Simulation summary

intermetallic Zr2CoNi (P2_1/m, No. 11) by SevenNet-0 (machine-learned potential) -> formation energy -0.38 eV/atom